DFT results

compound & symmetry & system & method & remark & result & experiment \\
\hline
Sr2SiGeN4 & I-4 & - & GGA-PBEsol & - & formation energy -0.96 eV per atom & - \\
MoRu & P-6m2 & - & optPBE-vdW & - & D(E) averaged from about 0.2 eV below to about 0.2 eV above E$_F$ 0.945 states/eV per atom; ⟨v$_F$⟩ 4.934 10⁵ m/s; direction-averaged Drude plasma frequency 7.122 eV; intraband plasma frequency ω$_p$ (E ∥ ab) 7.448 eV; Drude plasma energy ħω_p along the c axis 6.420 eV; bulk resistivity × MFP, directional mean 6.025 10⁻¹⁶ Ω m² & - \\
WRu2In & P4/mmm & - & r²SCAN & - & D(E) averaged from about 0.2 eV below to about 0.2 eV above E$_F$ 0.838 states/eV per atom; ⟨v$_F$⟩ 4.224 10⁵ m/s; direction-averaged Drude plasma frequency 5.699 eV; intraband plasma frequency ω$_p$ (E ∥ ab) 5.827 eV; Drude plasma energy ħω_p along the c axis 5.435 eV; bulk resistivity × MFP, directional mean 7.904 10⁻¹⁶ Ω m² & - \\
TiIr5 & Cmmm & - & HSE03 & - & D(E) averaged from about 0.2 eV below to about 0.2 eV above E$_F$ 0.668 states/eV per atom & - \\
MgY$_2$GeO$_6$ & #148 & - & SevenNet-l3i5 (machine-learned potential) & - & K$_0$ 124 GPa & - \\
NiCN$_2$ & #166 & - & r2SCAN+rVV10 & - & effective mass of electrons 0.98 m0 & - \\
Pd & - & +3.6% uniaxial deformation along [110], cell otherwise fixed & HSE06 & - & computed energy gap 0.00 eV & unstrained Pd (Fm-3m): band gap = 0 eV (a metal, no gap) \\
ordered Mg$_{0.4}$Zn$_{0.6}$S$_{0.8}$Se$_{0.2}$ & #160 & - & GGA-PBEsol & without LO-TO splitting & maximum zone-center phonon frequency (no LO-TO splitting) 381 cm^-1 & - \\
MgIn$_2$Se$_4$ & #97 & - & r2SCAN+D3(BJ) & without LO-TO splitting & maximum zone-center phonon frequency (no LO-TO splitting) 258 cm^-1 & - \\
Na$_2$PbSe$_2$O$_8$ & #166 & - & GGA-PBEsol & - & mean atomic volume 13.7 A^3/atom & - \\
LuHf$_2$NbO$_8$ & #82 & - & HSE06 & - & computed E$_g$^dir 5.113 eV & - \\
LiScAuTl & #216 & - & GGA-PBEsol & - & VRH Poisson's ratio 0.296; longitudinal acoustic velocity (polycrystalline average) 3.712 km s⁻¹; shear sound speed (polycrystalline) 1.998 km s⁻¹; Debye temperature from elastic constants 253.2 K & - \\